Computed values

r2SCAN+U run on CrHO2 in Pmn21 finished: Cr 3d orbital occupancy per atom = 4.1, normalized first moment of the occupied Cr 3d projected density of states about the VBM = -2.21 eV, O 2p orbital occupancy per atom = 5.0, normalized first moment of the occupied O 2p projected density of states about the VBM = -3.96 eV, H 1s orbital occupancy per atom = 0.3, normalized first moment of the occupied H 1s projected density of states about the VBM = -6.97 eV
r²SCAN run on BaBr2·2H2O in C2/c finished: Ba 5p orbital occupancy per atom = 6.0, normalized first moment of the occupied Ba 5p projected density of states about the VBM = -10.94 eV, O 2p orbital occupancy per atom = 5.1, normalized first moment of the occupied O 2p projected density of states about the VBM = -4.50 eV, H 1s orbital occupancy per atom = 0.4, normalized first moment of the occupied H 1s projected density of states about the VBM = -7.12 eV
r²SCAN run on AgLa3Zn8 in R3m finished: La 5d orbital occupancy per atom = 3.0, normalized first moment of the occupied La 5d projected density of states about E_F = -2.02 eV, La 4f orbital occupancy per atom = 0.2, normalized first moment of the occupied La 4f projected density of states about E_F = -1.30 eV, Ag 4d orbital occupancy per atom = 9.8, normalized first moment of the occupied Ag 4d projected density of states about E_F = -4.81 eV
r²SCAN run on BaF5Ga in P21 finished: F 2p orbital occupancy per atom = 5.7, normalized first moment of the occupied F 2p projected density of states about the VBM = -1.44 eV